DFT results

According to DFT-LDA, In4NAs3 (Amm2) ((001) plane strained biaxially by -0.75%) has a calculated band gap E_g of 0.00 eV.

According to r2SCAN meta-GGA, BiTeF (P63mc) (remark: without LO-TO splitting) has a highest optical phonon frequency at Γ of 213 cm-1.

At the rVV10 level, CuSnS3 (R-3) (-0.75% uniaxial strain along [0001]) shows a density of electronic states g(E) within roughly 0.2 eV on either side of the Fermi level of 0.786 states/eV per atom, an E(ε) − E(0) of 0.108 meV/atom and a uniaxial stress (+ tensile, − compressive) of -0.241 GPa.

At the DFT (PBEsol) level, K2Sr2AsP (P-4m2) (keeping the K2Ba2AsP lattice) (remark: without LO-TO splitting) shows a highest optical phonon frequency at Γ of 173 cm-1.